Simulation summary

With r²SCAN, we obtain for a gallium-for-silicon substitution neighboring a silicon-on-carbon antisite in 4H-SiC (4H polytype, charge 0, Cs symmetry, atom: the defect's Si, with 3 Si and 1 Ga as neighbours) a largest wavenumber from the one-atom partial Hessian (rest of the lattice frozen) of 517 1/cm, an Einstein wavenumber along the intermediate principal axis (all other atoms fixed) of 498 1/cm and an Einstein-oscillator wavenumber ν̃_E for one atom vibrating along its axis of smallest force constant in an otherwise rigid lattice of 416 1/cm.